Within PET-OMat-S+D3(BJ) (machine-learned potential), Li3SeH (space group Pm-3m) (+1% biaxial strain in the (111) plane, other dimensions held) is found to have a strain energy E_s of 0.821 meV/atom and a mean biaxial stress (tension positive) of 1.146 GPa.
Ru₃PtNiAl₅ (space group P4mm, no. 99) was studied in r²SCAN, where its single-crystal elastic constant C33 equals 366.5 GPa, its single-crystal elastic constant C44 equals 113.0 GPa, its VRH Poisson's ratio equals 0.281, its longitudinal wave velocity of the polycrystalline aggregate equals 6.323 km s⁻¹, its polycrystalline transverse sound velocity equals 3.491 km s⁻¹ and its elastic-constant Debye temperature T_D equals 490.4 K.